PBE0-D3(BJ)//ωB97X-D3(BJ) predicts that the gas-phase dissociative electron attachment e⁻ + GaHMe2 → GaHMe⁻ + CH3 (remark: not checked against measurements) has a 0 K thermochemical threshold energy of 2.18 eV.
B2GP-PLYP-D3(BJ)//ωB97X-D3(BJ) gives the polar dissociation of an isolated AlCl(SH) molecule to Al(SH)⁺ and Cl⁻ by electron impact (remark: not checked against measurements) a 0 K thermochemical threshold energy of 8.25 eV.